First-principles data

Crystal  Case  Functional  Maximum displacement magnitude among slab atoms when the MgF has just cleared the surface [Å]
(100) surface of MgO, initially bare, where 11.4 O per nm² are each replaced by 2 F  recoil ejection of MgF from the surface, MgF kicked as a unit along the outward surface normal, shared ligands included, bound by 4 Mg-F and 1 F-Mg bonds, Mg 0.45 Å below the topmost atom, 1.41 nm² supercell, T = 0 K, one 13.8 eV recoil trajectory  r2SCAN molecular dynamics  0.83